Compound, Symmetry, System, Theory, Remark, Result
antiferrodistortive SrTiO₃, -, "Rh_Ti defect, q = +1, S = 1, approximate C1 symmetry", DD-PBE0 on HSE06 geometries, some of the distortion may be the host's own, summed spin population Σρ(O) 0.90 electrons; summed spin population Σρ(Rh) 1.10 electrons; summed spin population Σρ(Sr) 0.01 electrons; summed spin population Σρ(Ti) -0.01 electrons
diamond cubic Si, Fd-3m, "Te on Si's site next to interstitial O, charge +1, spin 1/2, about Cs symmetry", PBEsol on HSE06 geometries, probably depends on the cell's size, summed spin population Σρ(O) 0.01 electrons; summed spin population Σρ(Si) 0.97 electrons; summed spin population Σρ(Te) 0.03 electrons
baddeleyite (ZrO₂), -, "Pd_Zr defect, q = +2, S = 1, approximate C1 symmetry", PBEsol on HSE06 geometries, "a lower, rearranged state exists", summed spin population Σρ(O) 1.88 electrons; summed spin population Σρ(Pd) 0.17 electrons; summed spin population Σρ(Zr) -0.05 electrons
rutile SnO₂, -, "(V_Sn + Ta_Sn) complex, spin-1/2 center with charge -2 and roughly C1 symmetry", PBEsol on HSE06 geometries, -, summed spin population Σρ(O) 1.02 electrons; summed spin population Σρ(Sn) -0.02 electrons; summed spin population Σρ(Ta) 0.00 electrons
quartz (SiO₂), P3₂21, "(S_O + S_O) complex, spin-1/2 center with charge +1 and roughly C2 symmetry", PBEsol on HSE06 geometries, -, summed spin population Σρ(O) 0.13 electrons; summed spin population Σρ(S) 0.83 electrons; summed spin population Σρ(Si) 0.04 electrons
cubic Y₂O₃, -, "vanadium incorporated on the Y sublattice, q = -1, S = 3/2, 6-fold coordinated Y site with a mean O–Y distance of 2.28 Å, approximate S₆ symmetry", PBEsol on HSE06 geometries, -, summed spin population Σρ(O) 0.28 electrons; summed spin population Σρ(V) 2.66 electrons; summed spin population Σρ(Y) 0.07 electrons
rutile TiO₂, -, "Ru_Ti defect, q = +2, S = 1, approximate C2 symmetry", PBEsol on HSE06 geometries, -, summed spin population Σρ(O) 0.74 electrons; summed spin population Σρ(Ru) 1.16 electrons; summed spin population Σρ(Ti) 0.10 electrons
ZrSiO4, I41/amd, "P on Si's site next to a vacancy of Zr, charge 0, spin 1/2, about C1 symmetry", HSE06, this charge is never the stable one, summed spin population Σρ(O) 1.01 electrons; summed spin population Σρ(P) 0.00 electrons; summed spin population Σρ(Si) -0.01 electrons; summed spin population Σρ(Zr) -0.01 electrons